{"compound": "monoclinic YS2", "space_group": "P2_1/c", "method": "DFT (r2SCAN)", "net moment [μB per atom]": 0.0}
{"compound": "tetragonal Pd8Ge", "space_group": "I4/mmm", "method": "DFT (r2SCAN)", "net moment [μB per atom]": 0.0}
{"compound": "orthorhombic La2Mg3Ag9", "space_group": "C222", "method": "DFT (r2SCAN)", "net moment [μB per atom]": 0.0}
{"compound": "triclinic Sr14Nb6O29", "space_group": "P1", "method": "hybrid DFT (HSE06)", "net moment [μB per atom]": 0.0}
{"compound": "Nd5Bi4Te", "space_group": "I4/m", "method": "r2SCAN+rVV10", "remark": "4f moments left out", "net moment [μB per atom]": 0.0}
{"compound": "BaCaNb4N8", "space_group": "P-31m", "method": "DFT (r2SCAN)", "net moment [μB per atom]": 0.0}
{"compound": "monoclinic Cu13Ge2", "space_group": "C2/m", "method": "DFT (r2SCAN)", "net moment [μB per atom]": 0.0}
{"compound": "tetragonal HfTe4", "space_group": "P4/mcc", "method": "DFT (r2SCAN)", "net moment [μB per atom]": 0.0}